First-principles data

* calcium zinc nitride CaZn<sub>2</sub>N<sub>2</sub> (P-3m1, trigonal): G0W0@r²SCAN (with r²SCAN's spin-orbit coupling added) calculated lowest direct G₀W₀ quasiparticle gap including SOC 1.91 eV, calculated energy difference between the lowest direct and fundamental quasiparticle gaps (G₀W₀ including spin–orbit coupling) 0.00 eV